At the r²SCAN level, Cu₂Cd₂N (P4/mmm) shows an atomic volume of 16 Å^3/atom.
At the LDA (VWN) level, Cd3SnTe4 (P4/mmm) shows a density of states N(E) averaged over approximately E_F ± 0.2 eV of 0.308 states/eV per atom.
At the GGA-PBEsol level, HfWCSi (R3m) (biaxial ε_∥ = -2%, (0001) plane) shows a lattice parameter along the a axis of 3.130 Å, a cell length c of 19.50 Å, a density of 12.12 g/cm^3, a mean nearest-neighbor separation of 2.270 Å, a smallest first-neighbour distance of tungsten of 2.118 Å and a maximum first-shell bond length around tungsten of 2.118 Å.
According to r²SCAN, TaNbC (P3m1) (P3m1 site ordering, fraction of unlike pairs = 50%) has an atomic volume of 14 Å^3/atom.
At the PET-OMAD-S (machine-learned potential) level, TaWGe₂ (R3̄m) shows an atomic volume of 17 Å^3/atom.
According to MACE-MPA-0 (machine-learned potential), ordered Ta₀.₅Nb₀.₅Ir (P4/mmm) (+1.6% biaxial strain in (001), no Poisson relaxation) has a lowest zone-centre optic mode frequency (negative when imaginary) of 65.40 cm⁻¹.
At the PET-OMat-S+D3(BJ) (machine-learned potential) level, Pb₃ZrTi₂O₉ (Pmm2) (biaxial ε_∥ = -1.5%, (100) plane) shows a total energy per atom referenced to zero strain of 3.371 meV/atom and a ⟨σ_∥⟩ (tension positive) of -2.804 GPa.
According to GGA-PBEsol, CoFe (Cmmm) (at 8 GPa) has a net spin moment of 2.1 μB/atom. As measured, CoFe (Pm-3m) at ambient pressure has a saturation moment per atom of 2.4 μB (nearly complete atomic order).
According to PW91, TiCoAl₂ (Fm3̄m) has a net spin moment of 0.3 μB/atom.
At the LDA (VWN) level, VPtS4 (P2/m) (at 2 GPa) shows a calculated E_gap of 0.0 eV.
At the EAM (force field) level, iron (Fe) (I4/mmm) (biaxial ε_∥ = +1%, (001) plane) (remark: doubtful: it relaxed to a cell whose proportions differ from the given one's by over 8%) shows a total energy per atom referenced to zero strain of 0.260 meV/atom and a ⟨σ_∥⟩ (tension positive) of 0.106 GPa.
According to GGA-PBEsol, Ge₂Sc₂Te₅ (P3̄m1) has a heat of formation of -0.7 eV per atom.
According to vdW-DF-cx, BC8 germanium (remark: doubtful: it includes the strain energy of another functional's geometry) has a ΔE relative to the 2H diamond structure of 93.36 meV/atom.
According to GGA-PBEsol, ordered BaZr₀.₅Ti₀.₅O₃ (P4/mmm) (+2.4% [001] uniaxial strain, lateral dimensions fixed) has a mean nearest-neighbor separation of 2.189 Å, a smallest first-neighbour distance of zirconium of 2.050 Å and a maximum first-shell bond length around zirconium of 2.183 Å.
According to PBE+D3(BJ), ordered W₀.₅Mo₀.₅S₁.₅Te₀.₅ (P3m1) (remark: without LO-TO splitting) has a maximum zone-center phonon frequency (no LO-TO splitting) of 429 cm⁻¹.
At the HSE06@PBE level, KH3F4 (R-3c) shows a calculated smallest direct gap of 9.571 eV.
At the HSE06@PBE level, LuGa₂AlS₆ (R3) shows a calculated smallest direct gap of 2.198 eV.
At the GGA-PBEsol level, ScBi₂GaO₆ (R3) (-1.5% [0001] uniaxial strain, lateral dimensions fixed) shows a calculated E_gap of 3.0 eV.
At the r²SCAN level, Ti₃Nb₂N₅ (R3̄m) (under 3 GPa) shows an atomic volume of 10 Å^3/atom.
At the WC level, CuCdS2 (C2/m) shows a density of states N(E) averaged over approximately E_F ± 0.2 eV of 0.350 states/eV per atom and a mean Fermi velocity ⟨v_F⟩ of 5.135 10⁵ m/s.
According to LDA, Y₂Sc₃N₅ (R3̄m) (+1% biaxial strain in (0001), no Poisson relaxation) has a mean nearest-neighbor separation of 2.295 Å, a smallest first-neighbour distance of yttrium of 2.369 Å and a maximum first-shell bond length around yttrium of 2.370 Å.
According to GGA-PBEsol, beta-magnesium hydride (Pa3̄) (remark: without LO-TO splitting) has a maximum zone-center phonon frequency (no LO-TO splitting) of 1287 cm⁻¹.
According to SevenNet-l3i5+D3(BJ) (machine-learned potential), AgNaHI (P4mm) (remark: without LO-TO splitting) has a maximum zone-center phonon frequency (no LO-TO splitting) of 593 cm⁻¹.
At the PET-OMAD-S (machine-learned potential) level, NaMg₁₄Nb (P6̄m2) shows an atomic volume of 22 Å^3/atom.
At the HSE06@PBE level, a sheet of Mo2S3Se shows a calculated smallest direct gap of 2.259 eV.
According to GGA-PBEsol, skutterudite LaRu₄As₁₂ has a heat of formation of -0.5 eV per atom.
At the LDA level, sodium oxide (Na₂O) (Pn3̄m) (in the Ag₂O lattice) shows a calculated E_gap of 0.8 eV.
At the GGA-PBE level, SnPb₇ (Pmm2) shows a density of states N(E) averaged over approximately E_F ± 0.2 eV of 0.291 states/eV per atom.
At the GGA-PBE level, ordered Ta₀.₅Nb₀.₅As₀.₅P₀.₅ (Cm) shows a density of states N(E) averaged over approximately E_F ± 0.2 eV of 0.160 states/eV per atom.
At the r2SCAN+D3(BJ) level, InB₃N₃As (Pmm2) shows a density of 4.261 g/cm^3, a mean nearest-neighbor separation of 1.587 Å, a lattice parameter along the a axis of 2.886 Å, a b lattice parameter of 6.653 Å, a cell length c of 5.362 Å and a mean bond length between the In site and its 3 nearest neighbours of 1.981 Å.
According to GGA-PBEsol, CrTiNbN3 (P3m1) (-1% biaxial strain in the (11-20) plane) has a net spin moment of 0.4 μB/atom.
According to r²SCAN, Co2GeSi (P21/m) has a density of states N(E) averaged over approximately E_F ± 0.2 eV of 0.290 states/eV per atom, a spin polarization around the Fermi energy of -2.77 % and a highest spin moment of any atom of 0.662 μ_B.